According to DFT-HSE06, a neutral interstitial B atom (Bᵢ) in SrNi₃Si₂ [P6₃/mmc] (36-atom cell) has a density of states within about 0.4 eV of the Fermi energy of 0.344 states/eV per atom.
At the r2SCAN+rVV10 level, a neutral B interstitial in Mn3AuN [Pm-3m] (35-atom cell) (remark: not the ground state) shows a density of states within about 0.4 eV of the Fermi energy of 0.280 states/eV per atom, a spin polarization near the Fermi level of -24.91 %, a net μ_spin per cell of 74.71 Bohr magnetons and a largest local magnetic moment (spin contribution) of 3.491 Bohr magnetons.
At the HISS level, the (010) surface of In4AlP2As3 [Cm] (4.2 Å film) (remark: doubtful: it includes the strain energy of another functional's geometry) shows a surface energy σ of 0.57 J m-2.
At the DFT-r2SCAN level, neutral interstitial Sb (Sbᵢ) in ordered LaP₀.₂Sb₀.₈ [I4/mmm] (30-atom cell) shows a largest displacement of a host atom of 0.256 Å.
According to DD-RSH-CAM, Zr-site Te (Te_Zr) in tetragonal ZrO₂ (1 in 8) has a theoretical largest eigenvalue gap in the neighborhood of the Fermi level of 5.223 eV and a theoretical ε(lowest unoccupied) − ε(highest occupied) of 5.223 eV. Experiment gives undoped ZrO2 (tetragonal, P42/nmc) a band gap of 5.8 eV.
According to DFT-HSE06, Ti₄CoAg [P4/mmm] has a density of states within about 0.4 eV of the Fermi energy of 0.480 states/eV per atom, a spin polarization near the Fermi level of 8.62 % and a largest local magnetic moment (spin contribution) of 1.547 Bohr magnetons.
According to DFT-PBEsol, Lu₃Sc₃Al₂N [Fmm2] has a bulk modulus of 78 GPa.
At the DFT-r2SCAN level, Pt₂AuAg₈(100) surface [C2/m] (14.0 Å film) (remark: doubtful) shows a density of states within about 0.2 eV of the Fermi energy of 0.330 states/eV per atom.
At the HSEsol+SOC level, Sc₅Bi(100) surface [Cmmm] (4.5 Å film) shows a density of states within about 0.2 eV of the Fermi energy of 1.251 states/eV per atom.
At the r2SCAN+rVV10 level, ordered Ta₀.₅Nb₁.₅C(100) surface [Pmn2₁] (6.1 Å film) shows a surface energy σ of 3.66 J m-2.
At the r2SCAN+SOC level, Ti2TaMo2 [R-3m] shows an atomic volume of 16.4 Å^3/atom.
According to vdW-DF-cx, the (11-20) surface of CsRbAuCl [R3m] (7.2 Å film) (remark: doubtful: it includes the strain energy of another functional's geometry) has a surface energy σ of 0.33 J m-2.
According to PET-OMAD-S (machine-learned potential), Ir₂Rh(001) surface [Immm] (16.2 Å film) has a surface energy σ of 3.34 J m-2.
According to DFT-r2SCAN, a thin film exposing the (111) face of NbW (about 7 Å thick) has a work function Φ of 3.37 eV.
According to N12, a nanosheet of CdGeBr₄ [C2/m] (2 layers) has a theoretical band gap Eg of 2.58 eV.
At the HISS level, Ti₂GeO₆ [P4₂/mnm] shows a theoretical band gap Eg of 3.81 eV.
At the DFT (LDA) level, Ti₂CoAl₃ [P6₃/mmc] shows a density of states within about 0.4 eV of the Fermi energy of 1.065 states/eV per atom, a spin polarization near the Fermi level of 0.33 % and a largest local magnetic moment (spin contribution) of 0.387 Bohr magnetons.
According to r2SCAN+SOC, the (001) surface of Sc2Zr2N3 [C2/m] (5.4 Å film) has a work function Φ of 3.43 eV.
At the SevenNet-0 (machine-learned potential) level, a neutral Zn-on-Hg antisite (site 2 of 2) in Hg2Zn3Se5 [Cm] (30-atom cell, from the pure elements) shows an energy of formation of -1.09 eV.
According to DFT (LDA), IrCo₂Ni [P6̄m2] has a net spin moment of 1.08 Bohr magnetons per atom.
According to HSE06+D3(BJ), a nanosheet of TaMoTe₄ [Pmn2₁] (1 layer) (remark: doubtful) has a work function Φ of 5.06 eV.
At the DFT-r2SCAN level, Si-site As (As_Si) in WSi [P4/nmm] (1 in 16) shows a substitutional energy of 0.80 eV.
At the DFT-r2SCAN level, Mo₇Ag [C2/m] shows a unit-cell parameter a of 5.473 Å, a unit-cell edge length b of 8.908 Å and a c of 5.489 Å.
According to DFT-r2SCAN, Pt₂NiGe₄(112̄0) surface [R3̄m] (5.9 Å film) has a surface energy σ of 1.02 J m-2.
At the DFT-r2SCAN level, a neutral Si vacancy (V_Si) (next to 1 Si and 3 Sn) in Sn₅Ge₃Si₄ [P1] (24-atom cell, from the pure elements) (remark: doubtful) shows an energy of formation of 1.64 eV.
At the vdW-DF2 level, a neutral Te antisite on the Mo site (Te_Mo) (next to 5 S and 1 Te) in ordered W₀.₅Mo₀.₅S₁.₅Te₀.₅ [Pm] (24-atom cell) shows a theoretical largest eigenvalue gap in the neighborhood of the Fermi level of 0.249 eV and a theoretical ε(lowest unoccupied) − ε(highest occupied) of 0.066 eV.
According to WC, a neutral interstitial H atom (Hᵢ) in LaZnSi [I4₁md] (30-atom cell) has a density of states within about 0.4 eV of the Fermi energy of 0.573 states/eV per atom.
According to DFT-r2SCAN, a neutral Ni vacancy (V_Ni) (next to 2 Co and 10 Ni) in CoNi₇ [Fm3̄m] (32-atom cell, Ni-rich) (remark: doubtful: it includes the strain energy of another functional's geometry) has an energy of formation of 1.57 eV.
At the MACE-MPA-0 (machine-learned potential) level, In-site Tl (Tl_In) (2-fold site) in In₂SnBi₂ [C2/m] (1 in 12) (remark: doubtful) shows a substitutional energy of -0.05 eV.
According to AM05, C substituting for N in HfTiN [P3m1] (1 in 9) (remark: doubtful: it includes the strain energy of another functional's geometry) has a substitutional energy of 1.98 eV.
At the r2SCAN+rVV10 level, Zn substituting for Al in a sheet of AlCl3 (1 in 8) shows a substitutional energy of 4.13 eV.
At the r2SCAN+D3(BJ) level, Ti₃Sn₆S₆P₂Se₁₀ [Cm] (far pair) shows a density of states within about 0.4 eV of the Fermi energy of 0.225 states/eV per atom.